Simulation summary

[r2SCAN] Li5As4 (No. 12), interstitial chlorine atom (Cl_{i}): volume occupied by a single inserted Cl atom = 33.4 Å3, change in total magnetization of the cell upon insertion of one Cl atom = 0.00 μ_B
[r2SCAN] Ni3RhAl4 (No. 123): adsorption energy of H2O calculated with the r²SCAN functional = -0.57 eV, adsorption energy of NH3 calculated with the r²SCAN functional = -0.89 eV, r2SCAN adsorption energy difference (H2O minus NH3) = 0.324 eV
[r2SCAN] Sr3Y(BO3)3 (No. 148): density = 4.23 g/cm3, formation energy ΔEcp relative to the most competing phases = 7 meV atom⁻¹, cohesive energy = 6.53 eV per atom
[r2SCAN+U] CrZrSbO6 (No. 102): density = 5.78 g/cm3, formation energy ΔEcp relative to the most competing phases = 43 meV atom⁻¹
[r2SCAN+rVV10, against HSE06's band edges] Sb8Se9S3 (No. 2), interstitial cobalt atom (Co_{i}): donor transition level below the conduction band minimum = 0.64 eV, acceptor level above the VBM = 1.13 eV, trap depth of the deepest defect level, relative to the nearest band edge = 0.64 eV
[r2SCAN] AgCdGaTe3 (No. 20): optical dielectric constant calculated with r2SCAN = 9.03
[r2SCAN] (100)-oriented Mn5Co6Si surface (No. 71): γ_surf = 2.44 J/m²
[r2SCAN] Zr6RuBi2 (P-62m): G-modulus = 55 GPa, E-modulus = 142 GPa
[DD-r2SCANH with spin-orbit coupling] Y3AlO6 (No. 36): calculated band gap Eg = 7.38 eV
[r2SCAN] VCr3Ga2C2 (No. 156): formation energy per atom = -0.21 eV per atom
[r2SCAN+U (on a learned potential's structures, which DFT didn't relax again where its forces were small, with any size correction from that potential's own relaxations)] CrVMoO7 (P-1), ion: Li, by: interstitial, directions: 1: interstitial Li migration barrier along the lowest-energy path = 1.299 eV
[r2SCAN+rVV10] LaRuGa2 (Cmcm): cell volume per atom = 19.7 A^3/atom